DFT results

[PBE0@PBE] Nb₂O₅(010) slab in Pmmn, 12.9 Å thin film: calculated band-gap energy = 3.81 eV; vs experiment: bulk Nb2O5 (amorphous): band gap 3.4 eV
[PET-OMat-S (machine-learned potential)] Nb₂CSn MAX phase in P6₃/mmc, neutral antisite Nb on the Sn sublattice, 32-atom supercell, referenced to the pure elements: formation enthalpy = 0.83 eV